DFT results

1. ZnCoAl4O8 (space group F-43m): HSE ε_inf 3.23, index of refraction (n) 1.80, birefringence 0.000, normal-incidence reflectance below the band gap 0.081, clamped-ion polarisability 13.5 Å³ per formula unit
2. InGeTe3 (space group R-3), for T = 600 K: r2SCAN+rVV10 lattice thermal conductivity 0.88 W/(m K), lattice thermal conductivity without isotope scattering 0.89 W/(m K), lattice thermal conductivity at a grain size of 100 nm 0.72 W/(m K), thermal diffusivity of the lattice 0.69 mm²/s, isochoric volumetric heat capacity 1.29 MJ/(m³ K), heat-capacity-weighted mean anharmonic linewidth relative to frequency (%) 6.0
3. Hg2Cd2ZnSe5 (space group I-4m2), valence-band holes: HSE06 + spin-orbit coupling Seebeck coefficient (1e+18 cm⁻³ doping, 600 K) 578 uV/K, Seebeck coefficient (1e+19 cm⁻³ doping, 600 K) 385 uV/K, Seebeck coefficient (1e+20 cm⁻³ doping, 600 K) 206 uV/K, Seebeck coefficient (1e+21 cm⁻³ doping, 600 K) 75 uV/K
4. SrCdBi2 (space group I4/mmm), CB electrons: r2SCAN + spin-orbit coupling (remark: The undoped crystal's own electrons and holes change the coefficient by 10 μV/K or more up to 10²⁰ per cm³ at 300 K, up to 10²⁰ at 600 K and up to 10²¹ at 900 K, and the second set's often at heavier doping and lower temperature too. Those values hang on the overlap, and on giving electrons and holes the same relaxation time. r2SCAN can close a real gap. HSE06 gives these bands no gap) peak τ-scaled power factor σS²/τ at 300 K 71 ×10¹⁰ W/(m K² s), peak τ-scaled power factor σS²/τ at 600 K 91 ×10¹⁰ W/(m K² s), peak τ-scaled power factor σS²/τ at 900 K 86 ×10¹⁰ W/(m K² s)